With DFT-r2SCAN, we obtain for hexagonal Y2NiZnSi2 (space group P-6m2, hexagonal) a heat of formation of -0.76 eV/atom. With Boltzmann equation in r²SCAN, we obtain for monoclinic Er2O2Te (space group C2/c, monoclinic) (temperature: 300) an orientationally averaged κ_lat at room temperature from r2SCAN of 6.01 W/(m·K), a lattice thermal conductivity along the least conductive direction at room temperature (BTE, r2SCAN) of 2.59 W/(m·K), a lattice thermal conductivity anisotropy ratio κ_max/κ_min at room temperature (BTE, r2SCAN) of 3.18, an average relative linewidth ⟨Γ/ω⟩ at room temperature from the r2SCAN phonon Boltzmann equation of 1.31 % and a ratio of coherence conductivity κc to total lattice thermal conductivity κL at room temperature (BTE with the r2SCAN functional) of 3.76 %. Calculations on MgHgTe2 (space group R3m) with perturbation theory (r²SCAN) yield a high-frequency dielectric constant ε∞ used in the AMSET calculation of 8.5. With Boltzmann equation in r²SCAN+rVV10, with Ag's mass set to 63.5, we obtain for orthorhombic AgMgGaTe3 (space group C222_1, orthorhombic) (temperature: 300, mass of: Ag, mass: 63.5) a Tr(κph)/3 at room temperature from the phonon Boltzmann equation at the r2SCAN level, with one atomic species assigned a different mass of 2.48 W/(m·K), a phonon thermal conductivity κph in the highest-κ direction at room temperature, from the Boltzmann equation with r2SCAN and a modified mass for one element of 2.83 W/(m·K), a minimum over directions of the lattice thermal conductivity κl at room temperature from r2SCAN Boltzmann transport with mass substitution on one element of 2.09 W/(m·K), a κL,max/κL,min at room temperature (r²SCAN, BTE, mass of one element modified) of 1.35, a κ_lat (avg., isotopically pure, 300 K, r2SCAN-BTE, mass of one element modified) of 2.51 W/(m·K) and a r²SCAN BTE mode-averaged phonon linewidth normalized by frequency at room temperature with mass substitution on one element of 2.06 %. Calculations on tetragonal CaMg14ZnO16 (space group I4/mmm, tetragonal) (temperature: 300, grain: 20, mass of: Ca, mass: 87.6) with Boltzmann equation in r²SCAN, with Ca's mass set to 87.6 yield a Tr(κph)/3 at room temperature from the phonon Boltzmann equation at the r2SCAN level, with one atomic species assigned a different mass of 16.25 W/(m·K), a phonon thermal conductivity κph in the highest-κ direction at room temperature, from the Boltzmann equation with r2SCAN and a modified mass for one element of 16.50 W/(m·K), a minimum over directions of the lattice thermal conductivity κl at room temperature from r2SCAN Boltzmann transport with mass substitution on one element of 16.12 W/(m·K), a κL,max/κL,min at room temperature (r²SCAN, BTE, mass of one element modified) of 1.02, a κ_lat (avg., isotopically pure, 300 K, r2SCAN-BTE, mass of one element modified) of 16.72 W/(m·K) and a r²SCAN BTE mode-averaged phonon linewidth normalized by frequency at room temperature with mass substitution on one element of 1.08 %. Calculations on Na2GeS3 (space group P21/c) with perturbation theory (r²SCAN) yield a high-frequency dielectric constant ε∞ used in the AMSET calculation of 4.0. Calculations on cubic MnFe3 (space group Pm-3m, cubic) with DFT-r2SCAN yield a heat of formation of 0.11 eV/atom. With DFT-HSE06, we obtain for monoclinic Zn3Al2SeS5 (space group Cm, monoclinic) a volume per atom of 21.5 Å³/atom. Calculations on hexagonal Li2O2 with AMSET without the carriers' screening of phonons (r²SCAN's bands fitted to HSE06's, with spin-orbit coupling) yield an electron mobility at room temperature (AMSET) of 26 cm²/(V s), a peak n-type thermoelectric power factor S²σ at room temperature from AMSET of 2.0 μW/(cm K²), a S (AMSET, ne = 10¹⁹ cm⁻³, T = 300 K) of -281 μV K⁻¹, a peak n-type ZT at room temperature with an assumed lattice thermal conductivity of 0.06, a μe (AMSET, 300 K, second-best axis) of 9 cm²/(V s) and an inverse electron lifetime due to polar phonons in the impurity-free crystal at room temperature of 68.5 per ps. Calculations on orthorhombic La11Cu4In9 (space group Cmmm, orthorhombic) with r²SCAN+rVV10 yield a magnetic moment per atom of 0.00 μB/atom. Calculations on tetragonal CaAl2SiN4 (space group I-42m, tetragonal) with Boltzmann equation in r²SCAN yield a ratio of coherence conductivity κc to total lattice thermal conductivity κL at room temperature (BTE with the r2SCAN functional) of 0.68 %, a lattice thermal conductivity anisotropy ratio κ_max/κ_min at room temperature (BTE, r2SCAN) of 1.39, a r2SCAN phonon thermal conductivity κph in the direction of poorest heat conduction at room temperature of 31.2 W/(m·K), an average relative linewidth ⟨Γ/ω⟩ at room temperature from the r2SCAN phonon Boltzmann equation of 0.53 % and a mean κ_lat at room temperature obtained by solving the phonon Boltzmann equation with r2SCAN force constants of 39.35 W/(m·K). Calculations on tetragonal La4Zn3Bi8 (space group I-42m, tetragonal) with DFT-r2SCAN yield a volume per atom of 29.7 Å³/atom. With Eliashberg theory (on r²SCAN's linear response, with PBEsol's spin-orbit correction), we obtain for orthorhombic TaNbCu2Al2 (space group Amm2, orthorhombic) (spin-orbit: if heavy) a r2SCAN-based isotropic Migdal–Eliashberg critical temperature corrected for spin-orbit interaction where applicable of 0.0 K, an anisotropic Eliashberg Tc (r2SCAN, with any spin-orbit correction) of 0.0 K, a λep (r2SCAN, with any SOC correction) of 0.17, a r2SCAN logarithmically averaged phonon energy ħω_log, with the spin-orbit coupling correction if any of 19.5 meV, a γ (r2SCAN, with SOC correction if any) of 5.37 mJ/(mol K²) and a product λ⟨ω²⟩ of EPC constant and mean square phonon frequency of 87.7 meV². With r²SCAN+rVV10, we obtain for orthorhombic CsHgI3 (space group Pmma, orthorhombic) a heat of formation of -0.91 eV/atom. With isotropic Eliashberg theory in PBEsol, we obtain for monoclinic Lu5SbTe5 (space group C2/m, monoclinic) a superconducting critical temperature Tc from the isotropic Eliashberg equations of 0.0 K. Calculations on hexagonal ScTiB4 (space group P6/mmm, hexagonal) with phonons alone in r²SCAN, at 300 K yield an electron mean free path λ at room temperature (r2SCAN) of 17.3 nm. With DFT-r2SCAN, we obtain for tetragonal La2O2Te(001) surface (space group I4/mmm, tetragonal) (remark: may be polar) a surface energy per unit area of 1.62 J/m². Calculations on tetragonal Nb5Ga3(411) surface (space group I4/mcm, tetragonal) with DFT-r2SCAN yield a surface energy per unit area of 2.29 J/m². Calculations on orthorhombic YMoN2 (space group Pnma, orthorhombic) with anisotropic Eliashberg theory in r²SCAN yield a Tc within anisotropic Migdal-Eliashberg theory at the r2SCAN level of 0.0 K. Calculations on tetragonal Ag2HgGeTe4 (space group I-4, tetragonal) (temperature: 300) with Boltzmann equation in the hybrid HSE06 yield an average lattice thermal conductivity at room temperature from the Boltzmann transport equation (HSE06) of 0.79 W/(m·K), a smallest eigenvalue of κ_lat (HSE06, phonon BTE, T = 300 K) of 0.77 W/(m·K), a max-to-min anisotropy ratio of the phonon thermal conductivity at room temperature from HSE06 BTE calculations of 1.03, an average phonon linewidth-to-frequency ratio at room temperature from the Boltzmann transport equation with HSE06 of 5.82 % and an off-diagonal fraction κOD/κL at room temperature from phonon Boltzmann transport at the HSE06 level of 10.50 %. Calculations on orthorhombic Ba2Y2O5 (space group Pbam, orthorhombic) with a fit to the RPA's screening (on r²SCAN's bands) yield a screening parameter of 1.35 Å⁻¹. Calculations on hexagonal FeGe with r²SCAN+DMFT at 600 K with a fixed double counting, paramagnetic, with an assumed rate for phonons yield a DMFT resistivity at 600 K of 99 μΩ·cm. Calculations on Cd4MnTe5 (space group I-4) with DFT-r2SCAN yield a K0 of 40 GPa. With evGW0 from r²SCAN, we obtain for Hf2(CN2)N2 (space group P-3m1) an Eg^dir (evGW₀) of 4.18 eV. With Boltzmann equation in the hybrid HSE06, we obtain for rock-salt MnO (space group Fm-3m) (temperature: 300) an average phonon linewidth-to-frequency ratio at room temperature from the Boltzmann transport equation with HSE06 of 4.64 %. With DFT-HSE06, we obtain for YRhO3 (space group Pnma) a calculated band gap of 2.63 eV. Calculations on trigonal CaMgZnP2(10-12) surface (space group P3m1, trigonal) with r²SCAN+rVV10 yield a surface energy per unit area of 0.96 J/m². With DFT-HSE06, we obtain for Ga2MoO6 (space group P42/mnm) a heat of formation of -1.82 eV/atom. With r²SCANh, we obtain for orthorhombic SrZrSe3 (space group Pnma, orthorhombic) a calculated band gap of 0.96 eV. Calculations on tetragonal BiTi2O2 (space group I4/mmm, tetragonal) with DFT-r2SCAN yield a calculated band gap of 0.00 eV. With DFT-r2SCAN, we obtain for orthorhombic La5CO4 (space group Immm, orthorhombic) a magnetic moment per atom of 0.00 μB/atom. Calculations on monoclinic Sc2OI3 (space group C2/m, monoclinic) with r²SCAN+rVV10 yield a magnetic moment per atom of 0.00 μB/atom.